At the r2SCAN+rVV10 level, the etch step (*O)3Si(CH3) + HF(g) + NH3(g) → (*O)2SiF(CH3) + *OH + NH3(g) (HF breaking the Si-O back bond, with NH3 as the proton's relay) on α-cristobalite SiO2(101) with a surface Si-CH3 density of 4.9 nm⁻² (simulation box with 1.63 nm² in-plane area) (remark: this method missed its lab check on barriers; the saddle may be that of another motion) shows an activation barrier relative to the adsorbed reactants of 1.08 eV, a transition-state energy relative to the separated reactants of 0.06 eV, a reverse activation energy relative to the adsorbed products of 0.33 eV and an effective activation energy Ea,eff (largest rise from any state to any subsequent state, desorption included) of 1.08 eV.

According to ωB97M-V//r2SCAN+rVV10 with a CCSD(T) cluster correction, the reaction AsH3(g) + H* → AsH2* + H2(g) (exchange with a surface group; the two bonds swap partners) at a surface Ge atom on Ge(001)-2x1:H (slab model with a 2.56 nm² lateral cell) (remark: not checked against measurements) has an activation barrier relative to the adsorbed state of 2.27 eV, a transition-state energy relative to the separated reactants of 2.00 eV, a reverse activation energy from the adsorbed products of 2.54 eV and an Ea,overall incl. desorption (largest energy increase from any state to a later one) of 2.27 eV.

According to r2SCAN+rVV10, the etch step (*Si)3SiCl + H2O(g) → (*Si)3Si(OH) + HCl(g) (H2O replacing Cl) on Si(111) with a single chlorine atom chemisorbed on each first-layer silicon atom (simulation box with 1.15 nm² in-plane area) (remark: this method missed its lab check on barriers) has an activation barrier relative to the adsorbed reactants of 1.09 eV, a transition-state energy relative to the separated reactants of 0.95 eV, a reverse activation energy relative to the adsorbed products of 1.12 eV and an effective activation energy Ea,eff (largest rise from any state to any subsequent state, desorption included) of 1.09 eV.

At the RPBE//r2SCAN+rVV10 level, the reaction N-Ti(NMe2)3* + NH3 + NH3 → N-Ti(NH2)(NMe2)2* + HNMe2 + NH3 (co-reactant's ligand exchange; following N-H* + Ti(NMe2)4 → N-Ti(NMe2)3* + HNMe2; the grafted Ti is bonded to one NH of the surface) on β-Si3N4(0001) slab with 6.0 NH2 and 6.0 NH surface sites per nm² (simulation box cross-sectional area: 1.50 nm2) (remark: r2SCAN+rVV10 missed its lab check on barriers) shows an energy barrier relative to the adsorbed reactants of 1.49 eV, a transition-state energy relative to the separated reactants of 1.75 eV, a reverse activation energy relative to the adsorbed products of 0.93 eV and an overall ΔE‡ including the desorption step (greatest rise from any state to any that follows it) of 1.75 eV.